We ran HSE06 on the trigonal In₆PtSr₂ (101̄0) surface in P3̄m1, #164 (11.2 Å thick) and found that its calculated bandgap is 0.00 eV.
We ran PBEsol on a (110) surface slab of MgPtZr₂ (thickness of about 12 Å, with substitution of the outermost Mg by Ca) and found that its avg. NN distance r_NN is 2.821 Å, its thickness t measured between outermost atomic centres is 10.91 Å and its minimum distance d_min from a substitution site to any atom in the rest of the slab is 3.028 Å.
We ran r²SCAN+D3(BJ) on a neutral missing Br atom (v_Br) in orthorhombic BrCsI₂ in Pnma, #62 (32-atom supercell, elemental reference states) and found that its formation energy E_f is 1.67 eV.
We ran r2SCAN on orthorhombic BeGe₂MgN₄ in Ama2, #40 and found that its average volume per atom is 10.5 Å³ per atom.
When the orthorhombic GaInPSb (100) surface in Pmm2, #25 (6.3 Å thick) is calculated with SOGGA (remark: doubtful: it includes the strain energy of another functional's geometry), the surface energy σ is 0.56 J m⁻².
We ran HSE06+D3(BJ) on neutral interstitial Se (Seᵢ) in monoclinic Hf₂S₄Se₂Sn in Cm, #8 (27-atom host supercell) and found that its calculated largest E_g near the Fermi energy is 1.249 eV and its calculated electronic gap between occupied and empty levels is 1.249 eV.
When Ag3InSn2 in Cmcm is calculated with PET-MAD-S 1.6 (machine-learned potential), the shear modulus (VRH average) is 16.46 GPa, the Hill-averaged Young's modulus is 44.92 GPa, the Voigt-Reuss-Hill Poisson ratio ν_VRH is 0.364, the longitudinal acoustic velocity (polycrystalline average) is 3.041 km/s, the polycrystalline shear wave velocity is 1.404 km/s and the Debye temperature from elastic constants is 167.0 K.
We ran r2SCAN on the monoclinic GaNiPt (100) surface in C2/m, #12 (12.0 Å thick) and found that its avg. NN distance r_NN is 2.509 Å, its slab thickness d between the centres of the outermost atoms is 10.46 Å and its minimum atomic pair distance r_min is 2.431 Å.
When orthorhombic Br₄GaNa in Pnma, #62 is calculated with PBEsol, the calculated largest E_g near the Fermi energy is 3.439 eV and the calculated electronic gap between occupied and empty levels is 3.439 eV.
We ran r2SCAN on the (001) surface of NpS in Fm-3m (8.1 Å film) and found that its surface energy σ is 0.54 J m⁻².
We ran PBEsol on a Ti-on-Sc substitution (Ti_Sc) in orthorhombic S₂Sc₂Se in Immm, #71 (1 in every 18 substituted) (remark: doubtful: the cell isn't fully relaxed) and found that its substitutional energy is 1.73 eV.
We ran PBEsol on a neutral missing Ti atom (v_Ti) in cubic MoPdTi₂ in Fm3̄m, #225 (32-atom host supercell) and found that its electronic density of states near the Fermi level (within about 0.4 eV) is 0.676 states/eV per atom.
We ran HSE06 on the tetragonal Cu₄MgP₂ (001) surface in P4₂/mnm, #136 (5.6 Å thick) (remark: doubtful) and found that its workfunction is 5.33 eV.
When the tetragonal AsCaHMn (100) surface in P4/nmm, #129 (5.7 Å thick) is calculated with PBEsol, the magnetization M is 0.60 μB/atom.
We ran r²SCAN+rVV10 on the tetragonal La₄Se₅Y (110) surface in I4/mmm, #139 (6.0 Å thick) and found that its workfunction is 2.71 eV.
We ran evGW0@r²SCAN on a neutral Al antisite on the B site (Al_B) in tetragonal AlB₄N₅ in I4̄, #82 (30-atom host supercell) and found that its calculated largest E_g near the Fermi energy is 5.327 eV and its calculated electronic gap between occupied and empty levels is 5.327 eV.